reaction Rh(CH3CH(CH2)CH3)F2* → Rh(CH3CH(CH2)CH3)F* + F* on Al/Rh-terminated RhAl(110) / optB88-vdW//rev-vdW-DF2 (remark: the same calculation in rev-vdW-DF2 missed its lab check; further bonds break past the saddle) / activation barrier from the adsorbed reactant: 0.49 eV
reaction Ru(PhEt)(chd)* → Ru(cyclo[CH2CHCHCHCHCH])(PhEt)* + H* on Ru(0001) precovered with 7.5 O per nm², 1.59 nm² cell, PhEt: ethylbenzene, chd: 1,3-cyclohexadiene / RPBE//rev-vdW-DF2 (remark: the reactant is unbound in this method, so this means little; the top lies below the separated reactants or products) / activation barrier from the adsorbed reactant: -0.24 eV
elementary step CH3NH* → CH3* + NH* on IrAl(110) with mixed Al/Ir termination / RPBE//rev-vdW-DF2 (remark: a lower path, on which other bonds change too, may exist) / activation barrier from the adsorbed reactant: 2.11 eV
the reaction CH2NH* → CH2N* + H* on Ni/Si-terminated NiSi(010) (axes b < a < c) / RPBE//rev-vdW-DF2 / activation barrier from the adsorbed reactant: 1.75 eV / energy of the transition state relative to the gas-phase reactant: 0.04 eV
Si(CH3)3(OH)* dissociation into Si(CH3)2(OH)* and CH3* on Mo(110) / optB88-vdW//rev-vdW-DF2 (remark: the same calculation in rev-vdW-DF2 missed its lab check; the saddle is mainly another motion than the bond's breaking) / activation barrier from the adsorbed reactant: 0.76 eV / energy of the transition state relative to the gas-phase reactant: -0.32 eV
the reaction C2H4* → CH2CH* + H* on Si-terminated MnP-type RhSi(011) (axes b < a < c) / RPBE//rev-vdW-DF2 / activation barrier from the adsorbed reactant: 1.12 eV / energy of the transition state relative to the gas-phase reactant: 0.59 eV
the reaction Hf(cyclo[CCHCHCHCH])* → Hf* + cyclo[CCHCHCHCH]* on Si-terminated HfSi(210) (axes b < c < a) / rev-vdW-DF2 (remark: this method missed its lab check) / activation barrier from the adsorbed reactant: 2.68 eV
NH3* → NH2* + H* on Ir(111) at a MeCp precoverage of 1.9 nm⁻², 1.61 nm² surface supercell / RPBE//rev-vdW-DF2 / activation barrier from the adsorbed reactant: 1.09 eV / reverse activation barrier from the separately adsorbed products: 0.76 eV
the reaction Ta(HBr)N* → TaN* + HBr* on N-terminated ε-TaN(10-11) / r2SCAN+rVV10//rev-vdW-DF2 (remark: the same calculation in rev-vdW-DF2 missed its lab check; further bonds break past the saddle) / activation barrier from the adsorbed reactant: 0.95 eV
splitting of CCHCHCHC* into CHCHC* and CHC* on the Mo3Si(110) surface with silicon as the outermost layer / rev-vdW-DF2 (remark: this method missed its lab check) / activation barrier from the adsorbed reactant: 1.21 eV
*NHNH → *NHN + *H on the Hf/N-terminated HfN(100) facet / RPBE//rev-vdW-DF2 (remark: the program warned about an electronic state) / activation barrier from the adsorbed reactant: 1.33 eV / energy of the transition state relative to the gas-phase reactant: -1.09 eV
the reaction SiH3CH2CHCH2* → CH2CHCH2* + SiH3* on Ni-terminated δ-Ni2Si(100) (axes b < a < c) / rev-vdW-DF2 (remark: this method missed its lab check; the barrier may be too low, as DFT didn't follow the whole path; it probably has a faster way to split) / activation barrier from the adsorbed reactant: 1.24 eV / energy of the transition state relative to the gas-phase reactant: -1.54 eV
CNH* → NH* + C* on Si-terminated IrSi(011) (b < a < c setting) / r2SCAN+rVV10//rev-vdW-DF2 (remark: the same calculation in rev-vdW-DF2 missed its lab check) / activation barrier from the adsorbed reactant: 2.33 eV
Al(CH3)Br2* ⟶ Al(CH3)Br* + Br* at the Al-terminated (110) facet of γ-phase TiAl / optB88-vdW//rev-vdW-DF2 (remark: the same calculation in rev-vdW-DF2 missed its lab check) / activation barrier from the adsorbed reactant: 0.12 eV / energy of the transition state relative to the gas-phase reactant: -1.68 eV
the reaction CH3CH(CH3)OH* → CH3CH(CH2)OH* + H* on Co(0001) / RPBE//rev-vdW-DF2 / activation barrier from the adsorbed reactant: 1.17 eV / energy of the transition state relative to the gas-phase reactant: 1.25 eV
*CH3C(CH)NCCH → *CH3C(C)NCCH + *H on the Co/Si-terminated CoSi(100) facet / r2SCAN+rVV10//rev-vdW-DF2 (remark: the same calculation in rev-vdW-DF2 missed its lab check; the slab's lower magnetic state isn't used) / activation barrier from the adsorbed reactant: 1.26 eV
the reaction HCl* → Cl* + H* on Rh(111) precovered with 7.0 Cl per nm², 1.01 nm² cell / optB88-vdW//rev-vdW-DF2 (remark: the same calculation in rev-vdW-DF2 missed its lab check on clean surfaces' barriers) / activation barrier from the adsorbed reactant: 0.44 eV / reverse activation barrier from the separately adsorbed products: 0.67 eV
the reaction Cu(acac)* → Cu* + acac* on Cu(111), acac: acetylacetonate / optB88-vdW//rev-vdW-DF2 (remark: the same calculation in rev-vdW-DF2 missed its lab check) / activation barrier from the adsorbed reactant: 0.62 eV
the reaction SiI2CH3* → SiICH3* + I* on Si-terminated C54-TiSi2(111) / optB88-vdW//rev-vdW-DF2 (remark: the same calculation in rev-vdW-DF2 missed its lab check) / activation barrier from the adsorbed reactant: 0.10 eV
dissociation of adsorbed CCCH2CH(O)O into adsorbed CCCHCH(O)O and H on W(110) / r2SCAN+rVV10//rev-vdW-DF2 (remark: the same calculation in rev-vdW-DF2 missed its lab check) / activation barrier from the adsorbed reactant: 0.95 eV
dissociation of adsorbed C2H5 into C2H4* and H* on Si-terminated NiSi2(111) / optB88-vdW//rev-vdW-DF2 (remark: the same calculation in rev-vdW-DF2 missed its lab check) / activation barrier from the adsorbed reactant: 1.75 eV
the reaction Al(CH3)F* → Al(CH3)* + F* on Al-terminated RuAl(100) / r2SCAN+rVV10//rev-vdW-DF2 (remark: the same calculation in rev-vdW-DF2 missed its lab check) / activation barrier from the adsorbed reactant: 1.14 eV
MoO(NH2)Cl2* dissociation to MoO(NH2)Cl* and Cl* on the Mo/N termination of β-Mo2N(001) / rev-vdW-DF2 (remark: this method missed its lab check; the program warned about an electronic state) / activation barrier from the adsorbed reactant: 0.56 eV
the reaction Ti(CH3CH(CH3)OH)N* → TiN* + CH3CH(CH3)OH* on N/Ti-terminated TiN(100) / RPBE//rev-vdW-DF2 / activation barrier from the adsorbed reactant: 0.62 eV